Computed values

| compound | space group | system | functional | result |
|---|---|---|---|---|
| B1 Na1 S4 Si1 | I4̄ | - | SevenNet-l3i5 (machine-learned potential) | formation energy -0.68 eV per atom |
| Ca1 Cs2 F2 H2 | I4/mmm | at 4 GPa | PET-MAD-S 1.6+D3(BJ) (machine-learned potential) | volume 19.7 Å³ per atom |
| Au2 Bi1 Cu2 Sn1 | I4mm | - | MS1 | density of states within about 0.2 eV of the Fermi level 0.301 states/eV per atom |
| Al2 Ba1 O7 Sb2 | R32 | +2.4% axial strain along [112̄0] at fixed cross-section | PBEsol | static dielectric constant 9.3 |